Compound	Symmetry	Method	Permittivity at 633 nm (ε1)	Permittivity at 633 nm (ε2)
monoclinic Sr5Cu2Zn5	C2/m, #12	r²SCAN	-10	8.2